process Rh(CH2CHCH2)3(gas) + 51/2 O3(gas) → Rh(solid) + 9 CO2(gas) + 51/2 O2(gas) + 15/2 H2O(gas) by ωB97M(2) with measured sublimation enthalpies (remark: the same calculation in ωB97M-V missed its lab check) → reaction enthalpy at 298 K -104.07 eV
reaction IrCl(CO)3(g) + SiH3CH3(g) → IrSi(s) + 3 CO(g) + H2(g) + CH3(g) + HCl(g) by ωB97M-V with measured sublimation enthalpies and rev-vdW-DF2's formation energy of the solid (remark: this method missed its lab check) → reaction enthalpy at 298 K 1.71 eV